## clean MgO(100) slab, surface Mg atom (bonded to 5 O, and to Cl of the adsorbate; 0.1 Å above the adsorbate-free surface's top heavy atom; one of 2 alike) beside intact adsorbed SiH2Cl2, surface concentration Γ = 0.71 nm⁻²
r2SCAN ΔSCF on r2SCAN+rVV10 geometries results
remark: its lab check passed, but had no case like this; a bond of the surface opens
ΔBE(Mg 2p3/2) vs. the substrate peak: 0.73 eV
initial-state Mg 2p3/2 chemical shift referenced to the substrate signal: 0.56 eV
Mg 2p3/2 core-level shift from the substrate line (final-state part only): 0.17 eV

## hydroxylated α-cristobalite SiO2(101) (single silanols, 4.9 OH/nm²), Mg atom (in HMgO; bonded to O, and to 3 O of the surface) of the adsorbed product of the step O-Mg(C5H5)* + H2O → O-Mg(OH)* + CpH (earlier: MgCp2 binds at O-H and loses Cp as CpH), surface concentration Γ = 0.61 nm⁻²
r2SCAN ΔSCF on r2SCAN+rVV10 geometries results
remark: not checked against measurements; the product may have lower forms
core-level Mg 2p3/2 binding-energy shift (relative to Mg bonded to 10 C in gaseous MgCp2): 0.02 eV
initial-state part of the Mg 2p3/2 shift (relative to Mg bonded to 10 C in gaseous MgCp2): -0.11 eV
final-state (screening) part of the Mg 2p3/2 shift (relative to Mg bonded to 10 C in gaseous MgCp2): 0.13 eV

## Si(100)-2×1 surface saturated with H–Si–Si–OH dimers, all oriented the same way within a row, Mg atom (bonded to 10 C, and to O of the surface) of intact adsorbed MgCp2, surface concentration Γ = 0.85 nm⁻²
PBEsol ΔSCF on r2SCAN+rVV10 geometries results
remark: not checked against measurements
core-level Mg 2p3/2 binding-energy shift (relative to Mg bonded to 10 C in gaseous MgCp2): -1.34 eV

## β-Si3N4(0001) (6.0 NH2/nm², 6.0 NH/nm²), Mg atom (in C5H5Mg; bonded to 2 C, and to 3 N of the surface) of the adsorbed product of the step N-H* + MgCp2 → N-Mg(C5H5)* + CpH, surface concentration Γ = 0.67 nm⁻²
HSE06 ΔSCF on r2SCAN+rVV10 geometries results
remark: not checked against measurements; the product may have lower forms
core-level Mg 2p3/2 binding-energy shift (relative to Mg bonded to 10 C in gaseous MgCp2): -2.56 eV

## gaseous bis(N,N'-diisopropylacetamidinato)magnesium (Mg(iPr-amd)2), Mg atom (bonded to 4 N), isolated gas-phase molecule
HSE06 ΔSCF on r2SCAN+rVV10 geometries results
remark: its lab check passed, but lacked some of these elements
core-level Mg 2p3/2 binding-energy shift (relative to Mg bonded to 10 C in gaseous MgCp2): -1.75 eV

## bare Co(0001) surface, Mg atom (in C5H5Mg; bonded to 5 C, and to 3 Co of the surface) of reacted MgCp2 (split into C5H5Mg (on Co) and C5H5 (on Co)), surface concentration Γ = 1.19 nm⁻²
PBEsol ΔSCF on r2SCAN+rVV10 geometries results
remark: not checked against measurements; other products may be lower
core-level Mg 2p3/2 binding-energy shift (relative to Mg bonded to 10 C in gaseous MgCp2, after adding the adsorbate-free surface's work function): -1.63 eV

## (0001)-oriented α-Al2O3 with its surface hydroxylated to 15.3 bridging OH per nm², Mg atom (bonded to 5 C, and to 2 O of the surface) of intact adsorbed MgCp2, surface concentration Γ = 0.73 nm⁻²
PBEsol ΔSCF on r2SCAN+rVV10 geometries results
remark: not checked against measurements; partly dissociated, with a bond stretched by over 18%
core-level Mg 2p3/2 binding-energy shift (relative to Mg bonded to 10 C in gaseous MgCp2): -1.56 eV